Calculated properties

Task: estimate the rev-vdW-DF2 result for the reaction AlH3(N(CH3)3)* → AlH2(N(CH3)3)* + H* on Al/Ni-terminated NiAl(110) precovered with 12.8 Al per nm² (0.94 nm² cell).
Answer: Al-H distance in the transition state (breaking bond) 2.15 Å, magnitude of the transition state's imaginary frequency (rigid slab) 201 cm-1 and zero-point correction to the forward barrier -0.08 eV

Q: What does r²SCAN+rVV10 give for the reaction O-[C4H12NSi]* + Ru(acac)3 → O-Ru(acac)2* + [C4H12NSi]acac (Ru(acac)3 = tris(acetylacetonato)ruthenium) at a full inhibitor layer of bis(dimethylamino)dimethylsilane (bound by SiMe2(NMe2)2 + H* → SiC4H12N* + C2H7N; 2.1 per nm²), less one molecule per cell, on amorphous SiO2 with 4.1 OH per 100 Å² of surface (1.45 nm² cell) (remark: not checked against measurements; one patch of a glass that a learned potential made; the reference layer relaxed to a lower form; the slab has a lower form)?
A: The transition-state energy (relative to the separated reactants) is 2.26 eV, the activation barrier (from the adsorbed state) is 3.48 eV, the reaction energy (from the separated reactants to the adsorbed products) is 1.17 eV and the reaction energy (from the separated reactants to the separated products) is 1.70 eV.

Task: estimate the HSE06 on r²SCAN+rVV10 geometries result for calcium-doped cubic rocksalt Al0.75Sc0.25N (12.5% of cation sites) with a compensating nitrogen deficiency of 4.17% of the N sites (stress-free, one quasi-random Al30Sc12Ca6N46 cell) (remark: not checked against measurements).
Answer: highest filled level relative to the wurtzite phase's (aligned at the anions) 0.56 eV and lowest empty level relative to the wurtzite phase's (aligned at the anions) 0.37 eV

Q: What does ωB97M-V/SMD//B3LYP-D4 give for the second intermediate (Int2) for HF2⁻ attack on Ti(OH)2F-OTi(OH)3 (a cluster representing TiO2) leading to Ti–O bond rupture in water (3 further explicit waters, etchant at 1 mol/L, a path on which the metal first binds the new group; at this point: with the bond whole and a new group other than water on the metal)?
A: The Ti-O Wiberg bond order (bond to the leaving group) is 0.76, the intrinsic atomic orbital charge on the central Ti is 1.56 e and the intrinsic atomic orbital charge on the leaving O is -0.76 e.

Task: estimate the rev-vdW-DF2 result for the reaction BC* → B* + C* on Si-terminated TaSi2(10-12) (remark: not checked against measurements; the surface itself rearranges).
Answer: reaction energy (each species adsorbed separately) 0.52 eV

Q: What does scalar-relativistic r²SCAN give for an isolated pair of neutral N and Ca atoms (lowest electronic state found, head-on collision, by centre-of-mass energy) (remark: not checked against measurements; the basis may hold a barely bound electron too tightly)?
A: The distance of closest approach (at 300 eV) is 0.544 Å.

Q: What does r²SCAN+SOC + Boltzmann transport with a constant mean free path give for Ti2CdC (P63/mmc) (r2SCAN structure) (remark: not checked against measurements)?
A: The transverse orbital magnetoresistance Δρ/ρ (averaged over three axes, with field times mean free path at 100 T nm) is 2.8 %, the transverse orbital magnetoresistance Δρ/ρ (averaged over three axes, with field times mean free path at 1000 T nm) is 75 %, the longitudinal orbital magnetoresistance Δρ/ρ (averaged over three axes, with field times mean free path at 100 T nm) is 0.54 % and the longitudinal orbital magnetoresistance Δρ/ρ (averaged over three axes, with field times mean free path at 1000 T nm) is 9.1 %.

Q: What does r²SCAN+rVV10 give for the reaction Si-O + H2 → Si-H + H-O of one molecule with one Si-O bond in porous low-k organosilicate glass (SiCOH) with two methyl groups per three Si atoms (simulated as Si27C18O45H54) (at one 1.64 Å bond picked for a low transition state and for a low product, with the attacked Si bonded to 3 O and 1 C, and the leaving O to 2 Si at an angle of 128° to the bond) (remark: this method missed its lab check on reaction energies; the glass is a bond-switching model)?
A: The free energy of reaction (each gas at 1 bar, 25 °C) is 1.47 eV, the free energy of reaction (each gas at 1 bar, 400 °C) is 1.92 eV and the free energy of reaction (each gas at 1 bar, 900 °C) is 2.52 eV.

Task: estimate the PBE0-D3(BJ)/SMD//B3LYP-D4 result for the reaction SiH2(OH)-SiH2SiH3 + HF (Si-Si cleavage, aqueous, Si cluster model) (3 further explicit waters, etchant at 1 mol/L, associative path) (remark: this method missed its lab check; the change with temperature is unreliable).
Answer: log10 of the Eyring rate per bond in s⁻¹ (80 °C, 1 mol/L of etchant) -0.1

Q: What does r²SCAN+rVV10 give for polar Pca2₁ Hf0.5Zr0.5O2 containing Tm on 18.8% of cation sites together with compensating O-site vacancies on 4.69% of O sites (stress-free, one quasi-random Hf13Zr13Tm6O61 cell) (remark: not checked against measurements; the polar phase is strongly distorted)?
A: The lattice constant a is 5.243 Å, the lattice constant b is 5.088 Å and the lattice constant c is 5.130 Å.

Q: What does r²SCAN give for an O atom (bonded to 1 In and 2 Zn; 3.94 Å from the defect) at an O vacancy (charge 0; the missing O was bonded to 2 In and 2 Zn; nearest metals In at 1.7 Å, In at 2.2 Å, Zn at 2.2 Å, Zn at 2.6 Å and In at 3.4 Å) in amorphous multicomponent oxide with In, Ga and Zn cations in a mole ratio of 4:2:3 (remark: not checked against measurements; a learned potential made the glass; with the core hole its sign may differ)?
A: The initial-state O 1s binding-energy shift (relative to its element's mean in the defect-free film) is -0.32 eV and the initial-state O 1s binding-energy shift (relative to the same atom without the defect) is 0.01 eV.

Q: What does r²SCAN give for interstitial H near the interface of amorphous HfO2 on amorphous In3GaZn2O8 (7.0 Å into the amorphous In3GaZn2O8 from interface 2, bonded to 1 O at charge +1, bonded to 2 In at charge -1) (remark: one site in one model; shallow levels aren't counted)?
A: The stable charge across the gap of amorphous In3GaZn2O8 is 1 e.

Q: What does RPBE-D3//r²SCAN+rVV10 give for HBr on hydroxylated bixbyite Y2O3(111) with 3.1 bridging OH per nm² (coverage 0.52 per nm², reacted: split into Br (on Y) and H (on O), 1 Br-H bond opened) (remark: not checked against measurements; other products may be lower)?
A: The reactive adsorption energy from the gas (negative if exothermic) is -2.67 eV.

Task: estimate the ωB97M-V//ωB97X-D3(BJ) result for gaseous ZrCl3Br (name: bromotrichlorozirconium).
Answer: change in the cation's energy on relaxing from the neutral's geometry -0.56 eV and change in the anion's energy on relaxing from the neutral's geometry -0.53 eV

Q: What does harmonic transition-state theory on optB88-vdW//rev-vdW-DF2 give for the surface reaction Si(CH3)3(OC(CH3)(CHC(CH3)(O)))(ads) → acac(ads) + Si(CH3)3(ads) on Ru(0001) (acac: acetylacetonate) (remark: the same calculation in rev-vdW-DF2 missed its lab check on barriers)?
A: The log10 of the forward rate constant in s⁻¹ (200 °C) is 0.1, the log10 of the forward rate constant in s⁻¹ (300 °C) is 2.1, the log10 of the forward rate constant in s⁻¹ (400 °C) is 3.5, the log10 of the backward rate constant in s⁻¹ (300 °C, per site at unit coverages) is 3.4 and the log10 of the reaction probability per collision from the gas (300 °C) is 0.0.

Task: estimate the LDA result for antipolar orthorhombic (Pbca) ZrO2 doped with 6.25 cat.% Ce (clamped to the polar phase's (111) plane at -2% biaxial strain, in its own lowest orientation, one quasi-random Zr30Ce2O64 cell) (remark: not checked against measurements).
Answer: energy relative to the polar Pca21 film -10.2 meV per formula unit

Task: estimate the HSE06 on r²SCAN geometries result for a Ga atom (bonded to 4 O; 3.28 Å from the defect) at an O vacancy holding one H (charge -1; as H on metal; the missing O was bonded to 1 In, 1 Ga and 1 Zn; nearest metals Zn at 1.5 Å, Ga at 2.0 Å, In at 2.8 Å, In at 3.2 Å and Ga at 3.3 Å) in a-InGaZnO4 (cooling rate 270 K/ps) (remark: such values missed their lab check; a learned potential made the glass; it may ionize in a larger cell; metals trap two of the electrons, and in HSE06 such forms are almost never as stable as charge +1).
Answer: quadrupole coupling C_Q of ⁷¹Ga -23.6 MHz

Task: estimate the harmonic transition-state theory on r²SCAN+rVV10//rev-vdW-DF2 result for the reaction Mo(CH2CHCH2)(Cp)* → Mo(Cp)* + CH2CHCH2* on Mo(110) (remark: the same calculation in rev-vdW-DF2 missed its lab check on barriers).
Answer: log10 of the forward rate constant in s⁻¹ (200 °C) 6.3, log10 of the forward rate constant in s⁻¹ (300 °C) 7.5, log10 of the forward rate constant in s⁻¹ (400 °C) 8.4 and log10 of the backward rate constant in s⁻¹ (300 °C, per site at unit coverages) 5.2

Task: estimate the r²SCAN result for a Hf atom (bonded to 7 O at 2.16 to 2.30 Å and 1 C at 2.25 Å; bonded to the added C; 3.1 Å into the monoclinic HfO2(010) from the electrode's outer plane) at C on O's site (2.2 Å into the monoclinic HfO2(010) from the electrode's outer plane) in a stack of TiN(001)/m-HfO2(010)/TiN(001) stack with 3.7 extra O atoms per nm² (remark: one small model of the interface).
Answer: Bader charge of Hf (ground state) 2.63 e and gain of electrons on the atom with a core hole (in the bands within about 1 eV of the Fermi level) 0.18

Task: estimate the optB88-vdW//rev-vdW-DF2 result for SiCl3(ads) on the mixed Mo–Si termination of tetragonal MoSi2(110) (remark: the same calculation in rev-vdW-DF2 missed its lab check).
Answer: formation energy (against HCl(g), SiH4(g) and H2(g)) -4.03 eV

Q: What does ωB97X-D3(BJ) give for gaseous TaEtCl3 (name: trichloro(ethyl)tantalum)?
A: The zero-point energy is 1.844 eV.

Q: What does ωB97M-V/SMD//B3LYP-D4 give for the splitting of the germanium model compound Ge(GeH3)F2-GeH3 at the Ge-Ge bond by the OH⁻ anion in water (3 further explicit waters, etchant at 1 mol/L, associative path) (remark: this method missed its lab check)?
A: The Gibbs energy of the reactant complex relative to the separated reactants (25 °C) is 35.8 kJ/mol, the Gibbs energy of the first intermediate relative to the separated reactants (adduct, 25 °C) is -41.9 kJ/mol, the Gibbs energy of the second intermediate relative to the separated reactants (with the bond broken and a new group on the center, 25 °C) is 47.1 kJ/mol, the Gibbs energy of the third transition state relative to the separated reactants (H transfer, 25 °C) is 64.1 kJ/mol and the Gibbs energy of the product complex relative to the separated reactants (25 °C) is -56.4 kJ/mol.

Q: What does rev-vdW-DF2 give for the reaction HiPr-amd* → iPr-amd* + H* on Ni-terminated δ-Ni2Si(100) (axes b < a < c) (HiPr-amd: N,N'-diisopropylacetamidine, iPr-amd: N,N'-diisopropylacetamidinate)?
A: The N-H distance in the transition state (breaking bond) is 1.45 Å, the magnitude of the transition state's imaginary frequency (rigid slab) is 1178 cm-1, the net Bader charge on the adsorbate in the transition state is -0.23 e and the zero-point correction to the forward barrier is -0.20 eV.

Task: estimate the B3LYP-D4/C-PCM result for the second transition state in the aqueous cleavage of the Si-Si bond of SiH(OH)2-SiH3 (a cluster model of silicon) by water (3 further explicit waters, in pure water, direct path with no adduct; at this point: 2 H transfers).
Answer: Si-Si distance (bond to the leaving group) 4.263 Å and magnitude of the imaginary frequency 747 cm-1